First-principles data

At the DFT-HSE06 level, TiAgZn [P-6m2, no. 187] shows a lowest optical phonon at the zone centre (negative if imaginary) of 44.67 cm⁻¹.

At the DFT-r2SCAN level, InAl4P5 [I-4, no. 82] shows a formation energy of -0.7 eV/atom.

According to DFT-r2SCAN, Sc4As3Te [Cmmm, no. 65] has an electron-phonon coupling constant λ of 0.175 and an electrons' mean free path at 300 K of 13.14 nm.

According to DFT (LDA), Sc4PSb3 [Cmmm] (remark: without LO-TO splitting) has a highest zone-center phonon frequency of 280 cm-1.

At the HISS+SOC level, Al4N2PSb [Cm, no. 8] shows a calculated band gap of 0.0 eV.

At the DFT-r2SCAN level, V2Al3 [C2/m] (+2% uniaxial strain along [001]) shows a calculated band gap of 0.0 eV.

At the SevenNet-l3i5 (machine-learned potential) level, CsAg2YCl6 [R-3] shows a shear modulus (Hill average) of 3.83 GPa, a Young's modulus (Hill average) of 10.46 GPa, an elastic constant C11 of 22.30 GPa, an elastic constant C12 of 13.49 GPa, an elastic constant C13 of 7.68 GPa and an elastic constant C33 of 17.45 GPa.

At the DFT-r2SCAN level, Gd3CsNa2S6 [C2/m] shows a hole mass (harmonic mean over directions) of 0.545 m_e, a shear modulus (Hill average) of 24.10 GPa, a Young's modulus (Hill average) of 61.15 GPa, a largest spin moment on one atom of 6.996 μB, a Poisson's ratio (Hill average) of 0.269 and a longitudinal speed of sound in a polycrystal of 4.153 km/s.